Calculated properties

Compound & Space group & Case & Functional & Remark & Surface energy σ [J/m^2] \\
\hline
monoclinic Ba₂BiNbO₆ & C2/m, #12 & (010) surface plane, t_film = 6.0 Å & MACE-MPA-0 (machine-learned potential) & - & 0.48 \\
tetragonal PtAu₄ & I4/m, #87 & (101) surface plane, t_film = 3.4 Å & DFT-r2SCAN & - & 1.24 \\
trigonal CoNiCu₆ & P3m1, #156 & (112̄0) surface plane, t_film = 5.0 Å & SevenNet-l3i5 (machine-learned potential) & - & 1.74 \\
Ti3TaIn2 & P4/mmm & (110) surface, 9.3 Å film & DFT-PBEsol & - & 1.85 \\
orthorhombic Gd₂B₃C₂ & Cmmm, #65 & (010) surface plane, t_film = 13.6 Å & DFT-PBEsol & - & 3.38 \\
rhombohedral Ta₁₂Cr & R3̄m, #166 & (101̄1) surface plane, t_film = 9.2 Å & DFT-PBEsol & - & 2.64 \\
monoclinic AgTeI & C2/m, #12 & (100) surface plane, t_film = 10.9 Å & DFT-r2SCAN & - & 0.12 \\
SrMgZn2Ge2 & P-3m1 & (11-20) surface, 6.4 Å film & HSE12s & doubtful: it includes the strain energy of another functional's geometry & 0.78 \\